Computed values

Crystal	System	Theory	Remark	Result
amorphous SiO2 surface with F at an areal density of 4.1 atoms/nm²	C atom (bonded to H, N and C; one of 2 alike) of intact adsorbed pyridine, coverage = 0.69/nm2	r2SCAN+rVV10	one small patch, and a learned potential made the glass; the surface is metastable, as it has a lower form	interatomic distance between bonded C and H atoms 1.08 Å; interatomic distance between bonded C and N atoms 1.34 Å; interatomic distance between bonded C atoms 1.38 Å; height relative to the topmost heavy atom of the surface before adsorption 0.2 Å
Ru(0001)-p(2×2)-O (θ = 1/4, hcp sites)	C atom (in C5H5; bonded to H and 2 C, and to Ru of the surface; C-C 1.43 to 1.47 Å, C-surface Ru 2.24 Å; one of 3 alike) of the adsorbed product of the step RuCp2 → Ru(C5H5)* + C5H5*, coverage = 0.99/nm2	r2SCAN+rVV10	the product may have lower forms	interatomic distance between bonded C and H atoms 1.08 Å; height relative to the topmost heavy atom of the surface before adsorption 1.0 Å
bare Ir(111)	C atom (bonded to 3 H and C) of intact adsorbed EtCOOH, coverage 0.98 per nm²	r2SCAN+rVV10	-	interatomic distance between bonded C and H atoms 1.09 Å; interatomic distance between bonded C atoms 1.52 Å; height relative to the topmost heavy atom of the surface before adsorption 4.6 Å